Relaxed structures from a DFT study of the etch step (*C)2(*CH)CH + H2O(g) → (*C)(*CH)CH(OH) + *CH (H2O breaking the C-C back bond) on diamond(100)-(2×1), with one H on each dimer atom

They can include metastable forms, forms that only their symmetry keeps from distorting, and reference structures, such as a clean host or a free molecule. Many lattices were held, and may come from another functional. Learned potentials proposed many of the starting structures, and made any amorphous part.

A slab (128 C, 34 H and 1 O atoms), relaxed in r2SCAN+rVV10 with the first 64 atoms held:
163
Lattice="10.0616 0 0 0 10.0616 0 0 0 25" pbc="T T F"
H 0 0.053 6.001
H 2.515 0.054 6
H 5.031 0.055 6
H 7.546 0.054 6
H 0 2.539 6.028
H 2.516 2.54 6.028
H 5.031 2.541 6.029
H 7.546 2.54 6.028
H 0 5.085 6
H 2.516 5.085 6
H 5.031 5.085 6.001
H 7.546 5.085 6
H 0 7.57 6.028
H 2.517 7.57 6.029
H 5.031 7.57 6.028
H 7.544 7.57 6.029
C 0 0.473 7.012
C 2.515 0.473 7.011
C 5.031 0.474 7.012
C 7.546 0.473 7.011
C 0 2.096 7.029
C 2.515 2.097 7.029
C 5.031 2.097 7.03
C 7.546 2.097 7.029
C 0 5.504 7.012
C 2.515 5.504 7.012
C 5.031 5.504 7.012
C 7.546 5.504 7.012
C 0 7.127 7.03
C 2.516 7.127 7.03
C 5.031 7.127 7.029
C 7.546 7.127 7.03
C 1.258 0.11 7.818
C 3.773 0.11 7.818
C 6.288 0.11 7.818
C 8.804 0.11 7.818
C 1.258 2.446 7.843
C 3.773 2.446 7.844
C 6.289 2.446 7.844
C 8.804 2.446 7.843
C 1.258 5.141 7.818
C 3.773 5.141 7.819
C 6.288 5.141 7.819
C 8.804 5.141 7.818
C 1.258 7.477 7.843
C 3.774 7.477 7.843
C 6.288 7.477 7.843
C 8.804 7.477 7.843
C 1.258 3.808 8.638
C 3.773 3.808 8.638
C 6.289 3.808 8.638
C 8.804 3.808 8.638
C 1.258 8.839 8.638
C 3.773 8.839 8.638
C 6.288 8.839 8.638
C 8.804 8.839 8.638
C 1.258 1.258 8.823
C 3.773 1.258 8.823
C 6.288 1.258 8.823
C 8.804 1.258 8.823
C 1.258 6.289 8.823
C 3.773 6.289 8.824
C 6.288 6.289 8.824
C 8.804 6.289 8.823
C 0 3.809 9.563
C 2.515 3.809 9.563
C 5.031 3.809 9.564
C 7.546 3.809 9.563
C 0 8.84 9.563
C 2.516 8.84 9.563
C 5.031 8.84 9.563
C 7.546 8.84 9.563
C 0 1.261 9.675
C 2.515 1.261 9.675
C 5.031 1.261 9.675
C 7.546 1.261 9.675
C 0 6.292 9.675
C 2.516 6.292 9.675
C 5.031 6.291 9.676
C 7.546 6.292 9.675
C 0 2.556 10.457
C 2.515 2.556 10.456
C 5.031 2.556 10.457
C 7.546 2.556 10.457
C 0 7.587 10.456
C 2.516 7.587 10.456
C 5.031 7.587 10.457
C 7.546 7.587 10.457
C 0 0.009 10.569
C 2.515 0.009 10.569
C 5.031 0.009 10.569
C 7.546 0.009 10.569
C 0 5.039 10.569
C 2.515 5.039 10.569
C 5.031 5.039 10.569
C 7.546 5.039 10.569
C 1.258 2.559 11.308
C 3.773 2.559 11.308
C 6.288 2.559 11.308
C 8.804 2.559 11.308
C 1.258 7.589 11.307
C 3.773 7.589 11.308
C 6.288 7.589 11.308
C 8.804 7.589 11.308
C 1.258 0.01 11.494
C 3.773 0.01 11.494
C 6.288 0.01 11.494
C 8.804 0.011 11.495
C 1.258 5.04 11.494
C 3.773 5.04 11.495
C 6.288 5.04 11.494
C 8.804 5.04 11.494
C 1.258 1.372 12.289
C 3.773 1.372 12.289
C 6.289 1.372 12.289
C 8.804 1.372 12.29
C 1.258 3.707 12.312
C 3.773 3.707 12.313
C 6.289 3.707 12.313
C 8.804 3.707 12.313
C 1.258 6.402 12.288
C 3.773 6.402 12.289
C 6.288 6.402 12.289
C 8.804 6.402 12.288
C 1.259 8.738 12.311
C 3.772 8.739 12.312
C 6.287 8.739 12.312
C 8.804 8.739 12.313
C 0.001 1.724 13.104
C 2.515 1.723 13.103
C 5.03 1.723 13.103
C 7.546 1.723 13.104
C 0 3.345 13.119
C 2.515 3.345 13.119
C 5.031 3.345 13.119
C 7.546 3.345 13.12
C 0 6.752 13.101
C 2.515 6.754 13.103
C 5.03 6.754 13.103
C 7.546 6.752 13.102
C 0.002 8.374 13.116
C 2.515 8.376 13.119
C 5.03 8.376 13.119
C 7.545 8.375 13.117
H 0.007 1.293 14.111
H 2.512 1.282 14.107
H 5.03 1.282 14.107
H 7.544 1.291 14.111
H 0 3.762 14.133
H 2.514 3.765 14.132
H 5.031 3.765 14.132
H 7.548 3.762 14.134
H 0.001 6.309 14.105
H 2.515 6.311 14.106
H 5.03 6.312 14.107
H 7.546 6.31 14.106
H 0.019 8.793 14.13
H 2.51 8.798 14.132
H 5.027 8.797 14.131
H 7.532 8.794 14.133
H 8.868 9.82 15.467
O 9.085 0.299 16.234
H 9.029 9.754 16.978

A slab (128 C, 34 H and 1 O atoms), relaxed in r2SCAN+rVV10 with the first 64 atoms held:
163
Lattice="10.0616 0 0 0 10.0616 0 0 0 25" pbc="T T F"
H 0 0.053 6.001
H 2.515 0.054 6
H 5.031 0.055 6
H 7.546 0.054 6
H 0 2.539 6.028
H 2.516 2.54 6.028
H 5.031 2.541 6.029
H 7.546 2.54 6.028
H 0 5.085 6
H 2.516 5.085 6
H 5.031 5.085 6.001
H 7.546 5.085 6
H 0 7.57 6.028
H 2.517 7.57 6.029
H 5.031 7.57 6.028
H 7.544 7.57 6.029
C 0 0.473 7.012
C 2.515 0.473 7.011
C 5.031 0.474 7.012
C 7.546 0.473 7.011
C 0 2.096 7.029
C 2.515 2.097 7.029
C 5.031 2.097 7.03
C 7.546 2.097 7.029
C 0 5.504 7.012
C 2.515 5.504 7.012
C 5.031 5.504 7.012
C 7.546 5.504 7.012
C 0 7.127 7.03
C 2.516 7.127 7.03
C 5.031 7.127 7.029
C 7.546 7.127 7.03
C 1.258 0.11 7.818
C 3.773 0.11 7.818
C 6.288 0.11 7.818
C 8.804 0.11 7.818
C 1.258 2.446 7.843
C 3.773 2.446 7.844
C 6.289 2.446 7.844
C 8.804 2.446 7.843
C 1.258 5.141 7.818
C 3.773 5.141 7.819
C 6.288 5.141 7.819
C 8.804 5.141 7.818
C 1.258 7.477 7.843
C 3.774 7.477 7.843
C 6.288 7.477 7.843
C 8.804 7.477 7.843
C 1.258 3.808 8.638
C 3.773 3.808 8.638
C 6.289 3.808 8.638
C 8.804 3.808 8.638
C 1.258 8.839 8.638
C 3.773 8.839 8.638
C 6.288 8.839 8.638
C 8.804 8.839 8.638
C 1.258 1.258 8.823
C 3.773 1.258 8.823
C 6.288 1.258 8.823
C 8.804 1.258 8.823
C 1.258 6.289 8.823
C 3.773 6.289 8.824
C 6.288 6.289 8.824
C 8.804 6.289 8.823
C 0 3.809 9.563
C 2.515 3.809 9.563
C 5.031 3.809 9.564
C 7.546 3.809 9.563
C 0 8.84 9.563
C 2.516 8.84 9.563
C 5.031 8.84 9.563
C 7.546 8.84 9.563
C 0 1.261 9.675
C 2.515 1.261 9.675
C 5.031 1.261 9.675
C 7.546 1.261 9.675
C 0 6.292 9.675
C 2.516 6.292 9.675
C 5.031 6.292 9.675
C 7.546 6.292 9.675
C 0 2.556 10.457
C 2.515 2.556 10.456
C 5.031 2.556 10.457
C 7.546 2.556 10.457
C 0 7.587 10.456
C 2.516 7.587 10.456
C 5.031 7.587 10.457
C 7.546 7.587 10.457
C 0 0.009 10.569
C 2.515 0.009 10.569
C 5.031 0.009 10.569
C 7.546 0.009 10.569
C 0 5.039 10.568
C 2.515 5.04 10.568
C 5.031 5.039 10.569
C 7.546 5.039 10.569
C 1.258 2.559 11.308
C 3.773 2.559 11.308
C 6.289 2.559 11.309
C 8.804 2.559 11.308
C 1.258 7.589 11.307
C 3.773 7.59 11.308
C 6.288 7.589 11.308
C 8.804 7.589 11.308
C 1.258 0.01 11.494
C 3.773 0.01 11.494
C 6.289 0.01 11.495
C 8.804 0.01 11.495
C 1.258 5.04 11.493
C 3.773 5.04 11.494
C 6.288 5.04 11.494
C 8.804 5.04 11.494
C 1.258 1.372 12.289
C 3.773 1.372 12.289
C 6.289 1.372 12.29
C 8.804 1.372 12.29
C 1.258 3.708 12.313
C 3.773 3.708 12.313
C 6.289 3.708 12.313
C 8.804 3.708 12.313
C 1.259 6.402 12.286
C 3.772 6.402 12.288
C 6.288 6.402 12.288
C 8.804 6.401 12.288
C 1.259 8.738 12.312
C 3.773 8.739 12.313
C 6.288 8.738 12.313
C 8.804 8.738 12.313
C 0 1.725 13.103
C 2.516 1.723 13.103
C 5.031 1.723 13.103
C 7.547 1.724 13.103
C 0 3.347 13.12
C 2.515 3.346 13.119
C 5.031 3.346 13.119
C 7.547 3.347 13.12
C 0.001 6.75 13.101
C 7.546 6.75 13.102
C 2.515 6.753 13.102
C 5.03 6.753 13.102
C 0.001 8.374 13.118
C 2.515 8.375 13.119
C 5.03 8.376 13.119
C 7.546 8.374 13.118
H 0.002 1.286 14.108
H 2.515 1.282 14.107
H 5.03 1.282 14.107
H 7.546 1.283 14.108
H -0.001 3.768 14.132
H 2.515 3.767 14.132
H 5.031 3.766 14.132
H 7.549 3.769 14.133
H 0.011 6.297 14.099
H 2.511 6.313 14.107
H 5.028 6.31 14.105
H 7.544 6.301 14.102
H 0.01 8.804 14.129
H 2.512 8.795 14.132
H 5.029 8.797 14.132
H 7.542 8.802 14.131
H 8.914 7.455 15.515
O 9.028 6.981 16.347
H 8.516 7.489 16.983

A slab (128 C, 34 H and 1 O atoms), relaxed in r2SCAN+rVV10 with the first 64 atoms held:
163
Lattice="10.0616 0 0 0 10.0616 0 0 0 25" pbc="T T F"
H 0 0.053 6.001
H 2.515 0.054 6
H 5.031 0.055 6
H 7.546 0.054 6
H 0 2.539 6.028
H 2.516 2.54 6.028
H 5.031 2.541 6.029
H 7.546 2.54 6.028
H 0 5.085 6
H 2.516 5.085 6
H 5.031 5.085 6.001
H 7.546 5.085 6
H 0 7.57 6.028
H 2.517 7.57 6.029
H 5.031 7.57 6.028
H 7.544 7.57 6.029
C 0 0.473 7.012
C 2.515 0.473 7.011
C 5.031 0.474 7.012
C 7.546 0.473 7.011
C 0 2.096 7.029
C 2.515 2.097 7.029
C 5.031 2.097 7.03
C 7.546 2.097 7.029
C 0 5.504 7.012
C 2.515 5.504 7.012
C 5.031 5.504 7.012
C 7.546 5.504 7.012
C 0 7.127 7.03
C 2.516 7.127 7.03
C 5.031 7.127 7.029
C 7.546 7.127 7.03
C 1.258 0.11 7.818
C 3.773 0.11 7.818
C 6.288 0.11 7.818
C 8.804 0.11 7.818
C 1.258 2.446 7.843
C 3.773 2.446 7.844
C 6.289 2.446 7.844
C 8.804 2.446 7.843
C 1.258 5.141 7.818
C 3.773 5.141 7.819
C 6.288 5.141 7.819
C 8.804 5.141 7.818
C 1.258 7.477 7.843
C 3.774 7.477 7.843
C 6.288 7.477 7.843
C 8.804 7.477 7.843
C 1.258 3.808 8.638
C 3.773 3.808 8.638
C 6.289 3.808 8.638
C 8.804 3.808 8.638
C 1.258 8.839 8.638
C 3.773 8.839 8.638
C 6.288 8.839 8.638
C 8.804 8.839 8.638
C 1.258 1.258 8.823
C 3.773 1.258 8.823
C 6.288 1.258 8.823
C 8.804 1.258 8.823
C 1.258 6.289 8.823
C 3.773 6.289 8.824
C 6.288 6.289 8.824
C 8.804 6.289 8.823
C 0 3.809 9.563
C 2.515 3.809 9.564
C 5.031 3.809 9.564
C 7.546 3.809 9.564
C 0 8.84 9.563
C 2.516 8.84 9.563
C 5.031 8.84 9.563
C 7.546 8.84 9.563
C 0 1.261 9.675
C 2.515 1.261 9.675
C 5.031 1.261 9.675
C 7.546 1.261 9.675
C 0 6.292 9.675
C 2.516 6.292 9.675
C 5.031 6.291 9.676
C 7.546 6.292 9.675
C 0 2.556 10.457
C 2.515 2.556 10.457
C 5.031 2.556 10.457
C 7.546 2.556 10.457
C 0 7.587 10.456
C 2.516 7.587 10.456
C 5.031 7.587 10.457
C 7.546 7.587 10.456
C 0 0.009 10.568
C 2.515 0.009 10.568
C 5.031 0.009 10.568
C 7.546 0.009 10.568
C 0 5.04 10.569
C 2.515 5.04 10.569
C 5.031 5.04 10.569
C 7.546 5.04 10.569
C 1.258 2.559 11.308
C 3.773 2.559 11.308
C 6.289 2.558 11.308
C 8.804 2.558 11.308
C 1.258 7.59 11.308
C 3.773 7.59 11.308
C 6.288 7.59 11.307
C 8.804 7.591 11.308
C 1.258 0.01 11.494
C 3.773 0.01 11.494
C 6.288 0.01 11.493
C 8.804 0.01 11.493
C 1.258 5.04 11.495
C 3.773 5.04 11.495
C 6.289 5.04 11.495
C 8.804 5.04 11.495
C 1.258 1.371 12.289
C 3.773 1.371 12.289
C 6.289 1.371 12.289
C 8.804 1.371 12.289
C 1.258 3.707 12.313
C 3.773 3.707 12.313
C 6.288 3.707 12.313
C 8.804 3.707 12.313
C 1.258 6.403 12.289
C 3.773 6.403 12.29
C 6.288 6.403 12.289
C 8.804 6.403 12.289
C 1.258 8.739 12.311
C 3.773 8.739 12.313
C 6.288 8.739 12.31
C 8.804 8.74 12.311
C 0 1.722 13.103
C 2.515 1.722 13.103
C 5.031 1.722 13.103
C 7.546 1.721 13.103
C 0 3.344 13.119
C 2.515 3.345 13.119
C 5.031 3.345 13.119
C 7.546 3.343 13.119
C 0 6.756 13.102
C 2.515 6.755 13.103
C 5.031 6.755 13.103
C 7.546 6.756 13.101
C 0.001 8.381 13.119
C 2.515 8.378 13.119
C 5.031 8.378 13.119
C 7.545 8.382 13.117
H 2.515 1.281 14.107
H 5.031 1.28 14.106
H 7.548 1.278 14.106
H 10.06 1.279 14.107
H 0.001 3.764 14.133
H 2.515 3.765 14.132
H 5.03 3.765 14.132
H 7.545 3.759 14.133
H 0.006 6.309 14.106
H 2.514 6.314 14.108
H 5.031 6.313 14.107
H 7.54 6.304 14.104
H 0.006 8.806 14.129
H 2.512 8.798 14.132
H 5.035 8.799 14.131
H 7.539 8.814 14.124
H 8.666 7.649 15.591
O 8.769 8.21 16.368
H 8.445 7.673 17.098

A slab (128 C, 34 H and 1 O atoms), relaxed in r2SCAN+rVV10 with the first 64 atoms held:
163
Lattice="10.0616 0 0 0 10.0616 0 0 0 25" pbc="T T F"
H 0 0.053 6.001
H 2.515 0.054 6
H 5.031 0.055 6
H 7.546 0.054 6
H 0 2.539 6.028
H 2.516 2.54 6.028
H 5.031 2.541 6.029
H 7.546 2.54 6.028
H 0 5.085 6
H 2.516 5.085 6
H 5.031 5.085 6.001
H 7.546 5.085 6
H 0 7.57 6.028
H 2.517 7.57 6.029
H 5.031 7.57 6.028
H 7.544 7.57 6.029
C 0 0.473 7.012
C 2.515 0.473 7.011
C 5.031 0.474 7.012
C 7.546 0.473 7.011
C 0 2.096 7.029
C 2.515 2.097 7.029
C 5.031 2.097 7.03
C 7.546 2.097 7.029
C 0 5.504 7.012
C 2.515 5.504 7.012
C 5.031 5.504 7.012
C 7.546 5.504 7.012
C 0 7.127 7.03
C 2.516 7.127 7.03
C 5.031 7.127 7.029
C 7.546 7.127 7.03
C 1.258 0.11 7.818
C 3.773 0.11 7.818
C 6.288 0.11 7.818
C 8.804 0.11 7.818
C 1.258 2.446 7.843
C 3.773 2.446 7.844
C 6.289 2.446 7.844
C 8.804 2.446 7.843
C 1.258 5.141 7.818
C 3.773 5.141 7.819
C 6.288 5.141 7.819
C 8.804 5.141 7.818
C 1.258 7.477 7.843
C 3.774 7.477 7.843
C 6.288 7.477 7.843
C 8.804 7.477 7.843
C 1.258 3.808 8.638
C 3.773 3.808 8.638
C 6.289 3.808 8.638
C 8.804 3.808 8.638
C 1.258 8.839 8.638
C 3.773 8.839 8.638
C 6.288 8.839 8.638
C 8.804 8.839 8.638
C 1.258 1.258 8.823
C 3.773 1.258 8.823
C 6.288 1.258 8.823
C 8.804 1.258 8.823
C 1.258 6.289 8.823
C 3.773 6.289 8.824
C 6.288 6.289 8.824
C 8.804 6.289 8.823
C 2.512 3.806 9.56
C 5.029 3.802 9.561
C 7.545 3.81 9.564
C 10.06 3.814 9.562
C 0 8.844 9.556
C 2.515 8.839 9.554
C 5.038 8.832 9.576
C 7.542 8.84 9.576
C 0.011 1.274 9.658
C 2.518 1.262 9.67
C 5.037 1.252 9.683
C 7.543 1.259 9.679
C 2.512 6.286 9.665
C 5.034 6.288 9.681
C 7.541 6.298 9.689
C 10.055 6.296 9.676
C 2.506 7.579 10.434
C 0.026 0.035 10.529
C 5.033 2.548 10.458
C 0.004 2.565 10.45
C 2.518 2.554 10.453
C 7.547 2.556 10.457
C 5.033 7.579 10.478
C 7.534 7.597 10.492
C 10.047 7.589 10.458
C 2.524 0.012 10.555
C 7.559 0.002 10.581
C 2.505 5.032 10.559
C 5.022 5.026 10.562
C 7.54 5.041 10.574
C 10.053 5.046 10.571
C 5.043 10.051 10.59
C 6.29 2.546 11.311
C 1.261 2.562 11.303
C 3.775 2.55 11.307
C 8.809 2.571 11.302
C 1.251 7.586 11.286
C 3.749 7.575 11.284
C 8.78 7.62 11.341
C 8.87 0.051 11.433
C 6.291 7.573 11.386
C 1.273 0.018 11.469
C 3.77 0 11.487
C 1.247 5.041 11.49
C 3.756 5.025 11.479
C 6.271 5.015 11.489
C 8.797 5.055 11.504
C 6.309 10.048 11.559
C 8.919 8.841 12.242
C 1.264 1.373 12.281
C 3.775 1.362 12.29
C 6.296 1.361 12.3
C 8.822 1.384 12.266
C 1.258 3.709 12.31
C 3.771 3.699 12.308
C 6.286 3.69 12.312
C 8.805 3.715 12.316
C 6.25 6.338 12.308
C 1.237 6.406 12.277
C 3.731 6.379 12.259
C 8.776 6.435 12.325
C 1.277 8.74 12.273
C 3.725 8.719 12.278
C 6.215 8.67 12.464
H 8.07 8.976 12.848
C 0.007 1.726 13.092
C 2.517 1.72 13.1
C 5.033 1.714 13.108
C 7.561 1.711 13.096
C 0.004 3.348 13.118
C 2.516 3.342 13.116
C 5.029 3.336 13.119
C 7.55 3.329 13.12
C 2.487 6.748 13.082
C 4.947 6.699 13.087
C 10.055 6.788 13.106
C 4.896 8.346 13.112
C 0.052 8.416 13.078
C 2.495 8.371 13.085
C 7.494 6.561 13.195
C 7.057 7.923 13.818
H 7.542 5.834 14.017
H 2.51 1.28 14.104
H 5.031 1.275 14.112
H 7.574 1.257 14.093
H 10.059 1.281 14.095
H 7.545 3.729 14.139
H 0.009 3.765 14.132
H 2.519 3.762 14.129
H 5.029 3.759 14.13
H 4.905 6.247 14.086
H 2.493 6.312 14.088
H 0.016 6.377 14.123
H 2.501 8.805 14.093
H 4.813 8.754 14.126
H 0.147 8.863 14.079
H 6.243 7.636 14.47
H 8.703 8.8 14.47
O 7.803 8.642 14.77

A slab (128 C, 34 H and 1 O atoms), relaxed in r2SCAN+rVV10 with the first 64 atoms held:
163
Lattice="10.0616 0 0 0 10.0616 0 0 0 25" pbc="T T F"
H 0 0.053 6.001
H 2.515 0.054 6
H 5.031 0.055 6
H 7.546 0.054 6
H 0 2.539 6.028
H 2.516 2.54 6.028
H 5.031 2.541 6.029
H 7.546 2.54 6.028
H 0 5.085 6
H 2.516 5.085 6
H 5.031 5.085 6.001
H 7.546 5.085 6
H 0 7.57 6.028
H 2.517 7.57 6.029
H 5.031 7.57 6.028
H 7.544 7.57 6.029
C 0 0.473 7.012
C 2.515 0.473 7.012
C 5.031 0.474 7.012
C 7.546 0.473 7.012
C 0 2.096 7.029
C 2.516 2.097 7.029
C 5.031 2.097 7.03
C 7.546 2.097 7.029
C 0 5.504 7.012
C 2.516 5.504 7.012
C 5.031 5.504 7.012
C 7.546 5.504 7.012
C 0 7.127 7.03
C 2.516 7.127 7.03
C 5.031 7.127 7.029
C 7.546 7.127 7.03
C 1.258 0.11 7.818
C 3.773 0.11 7.818
C 6.288 0.11 7.818
C 8.804 0.11 7.818
C 1.258 2.446 7.843
C 3.773 2.446 7.844
C 6.289 2.446 7.844
C 8.804 2.446 7.843
C 1.258 5.141 7.818
C 3.773 5.141 7.819
C 6.288 5.141 7.819
C 8.804 5.141 7.818
C 1.258 7.477 7.843
C 3.774 7.477 7.843
C 6.288 7.477 7.843
C 8.804 7.477 7.843
C 1.258 3.808 8.638
C 3.773 3.808 8.638
C 6.289 3.808 8.638
C 8.804 3.808 8.638
C 1.258 8.839 8.638
C 3.774 8.839 8.638
C 6.288 8.839 8.638
C 8.804 8.839 8.638
C 1.258 1.258 8.823
C 3.773 1.258 8.823
C 6.288 1.258 8.823
C 8.804 1.258 8.823
C 1.258 6.289 8.823
C 3.774 6.289 8.824
C 6.288 6.289 8.824
C 8.804 6.289 8.823
C 2.513 3.807 9.56
C 5.029 3.802 9.561
C 7.546 3.809 9.564
C 10.06 3.814 9.562
C 0 8.844 9.556
C 2.515 8.839 9.554
C 5.038 8.832 9.576
C 7.541 8.84 9.576
C 0.011 1.274 9.658
C 2.518 1.262 9.67
C 5.037 1.252 9.683
C 7.543 1.259 9.679
C 2.512 6.287 9.665
C 5.034 6.288 9.681
C 7.541 6.298 9.688
C 10.056 6.296 9.676
C 0.004 2.565 10.45
C 2.505 7.579 10.435
C 0.027 0.035 10.529
C 5.033 2.547 10.458
C 2.517 2.554 10.453
C 7.547 2.556 10.457
C 5.032 7.579 10.478
C 7.534 7.597 10.491
C 10.047 7.59 10.458
C 2.524 0.012 10.556
C 7.561 0.002 10.581
C 2.505 5.033 10.559
C 5.022 5.025 10.561
C 7.54 5.04 10.573
C 10.053 5.046 10.571
C 5.043 10.05 10.591
C 3.775 2.55 11.307
C 6.291 2.545 11.31
C 1.261 2.562 11.303
C 8.81 2.571 11.302
C 1.251 7.588 11.288
C 3.748 7.574 11.285
C 8.779 7.621 11.34
C 8.87 0.049 11.432
C 6.291 7.572 11.383
C 1.273 0.016 11.471
C 3.771 -0.001 11.488
C 1.247 5.042 11.491
C 3.755 5.025 11.479
C 6.271 5.014 11.487
C 8.797 5.056 11.503
C 6.312 10.047 11.559
C 8.923 8.839 12.241
C 1.264 1.372 12.28
C 3.775 1.361 12.29
C 6.298 1.359 12.301
C 8.824 1.382 12.265
C 1.258 3.71 12.309
C 3.771 3.699 12.308
C 6.287 3.69 12.312
C 8.806 3.715 12.315
C 6.249 6.336 12.305
C 1.235 6.407 12.278
C 3.729 6.379 12.26
C 8.777 6.437 12.322
C 1.274 8.74 12.279
C 3.725 8.718 12.279
C 6.218 8.667 12.465
H 8.105 8.993 12.877
C 0.007 1.725 13.092
C 2.516 1.719 13.099
C 5.033 1.714 13.107
C 7.564 1.711 13.093
C 0.005 3.347 13.117
C 2.516 3.342 13.116
C 5.029 3.336 13.118
C 7.55 3.329 13.118
C 2.485 6.748 13.083
C 4.948 6.696 13.086
C 10.053 6.794 13.106
C 4.898 8.343 13.11
C 0.048 8.422 13.083
C 2.495 8.372 13.087
C 7.494 6.563 13.189
C 7.061 7.924 13.793
H 7.543 5.842 14.016
H 2.508 1.278 14.104
H 5.027 1.276 14.113
H 7.584 1.26 14.092
H 10.058 1.273 14.091
H 7.546 3.73 14.137
H 0.01 3.767 14.13
H 2.519 3.763 14.128
H 5.03 3.759 14.129
H 4.907 6.244 14.085
H 2.49 6.311 14.089
H 0.011 6.383 14.123
H 2.499 8.804 14.095
H 4.809 8.75 14.126
H 0.059 8.859 14.081
H 6.261 7.64 14.468
O 7.938 8.633 14.673
H 7.387 8.943 15.397
